First-principles data

Q: What does SevenNet-l3i5+D3(BJ) (machine-learned potential) give for chalcopyrite MgSiAs2 (I-42d) (+5.4% shear strain between [001] and [100])?
A: The strain energy Es is 6.200 meV per atom and the shearing stress is 1.578 GPa.

Q: What does DFT (r2SCAN) give for NaLiSeO4 (F-43m) (remark: doubtful)?
A: The harmonic mean of the directional hole effective masses is 2.294 mₑ.

Task: estimate the DFT (PBEsol) result for TiIn₃ (I4/mmm).
Answer: lowest optical phonon frequency at Γ (imaginary shown as negative) 82.79 cm⁻¹, basal-plane ρe-ph at 300 K 15.93 micro-ohm cm, 300 K lattice-scattering resistivity along c 17.25 micro-ohm cm, EPC constant λ 0.189 and mean free path le of conduction electrons at 300 K 11.06 nm

Task: estimate the SG4 result for Hf₂Mo₃VC₆ (P3m1).
Answer: average DOS within approximately ±0.4 eV of the Fermi level 0.438 states/eV per atom